r²SCAN on r²SCAN+rVV10 geometries gives a surface O atom (bonded to H and 2 Al, and to Al of the adsorbate; donating 2 H bonds to O; 0.1 Å above the adsorbate-free surface's top heavy atom) beside the adsorbed product of the step O-AlMe2* + O3 → O-AlMe(CH2-OOOH)* (earlier: AlMe3 monomer binds at O-H and loses Me as CH4) on hydroxylated α-Al2O3(0001), with 15.3 bridging OH per nm² (coverage 0.73 per nm²) (remark: the product may have lower forms) a Bader charge of O (ground state) of -1.55 e and a Bader charge of O (with the core hole, counting its charge) of -0.95 e.
DFT-r2SCAN predicts that phosphorus on the silicon site next to gallium on the silicon site in α-quartz SiO2 (P3221) (in the q = 0 charge state) has a Bader charge of O (one atom 2.9 Å from the defect's centre) of -1.49 e, a Bader charge of O (one atom 3.1 Å from the defect's centre) of -1.62 e, a Bader charge of Si (one atom 3.4 Å from the defect's centre) of 3.26 e, a Bader charge of Si (one atom 3.5 Å from the defect's centre) of 3.25 e, a Bader charge of Si (one atom 3.8 Å from the defect's centre) of 3.26 e and a Bader charge of Si (one atom 3.9 Å from the defect's centre) of 3.25 e.
DFT-r2SCAN gives W on Hf's site next to a vacancy of Hf in monoclinic HfO2 (P21/c) (charge -2) a Bader charge of O (mean over 2 atoms 3.2 Å from the defect's centre) of -1.31 e, a Bader charge of O (one atom 3.4 Å from the defect's centre) of -1.32 e, a Bader charge of O (one atom 3.5 Å from the defect's centre) of -1.27 e, a Bader charge of Hf (one atom 3.6 Å from the defect's centre) of 2.59 e, a Bader charge of O (one atom 3.8 Å from the defect's centre) of -1.32 e and a Bader charge of O (one atom 4.0 Å from the defect's centre) of -1.29 e.